formula & space group & case & theory & remark & net magnetic moment [μB per atom] \\
\hline
MnP-type AsFe (0 0 1) & Pnma, orthorhombic & 11.8 Å film & HSE06 hybrid DFT & not the ground state & 1.00 \\